Within r2SCAN+D3(BJ)+SOC, Ca substituting for Ba (site 1 of 2) in Ba4La3YTe8 in R-3m (1 in 8) (remark: doubtful: it includes the strain energy of another functional's geometry) is found to have a substitution energy of 0.93 eV. the CoMo₂Ti₃(110) surface in P4/mmm, #123 (film 8.7 angstroms in thickness) was studied in EAM (force field), where its surface energy equals 1.71 J/m2.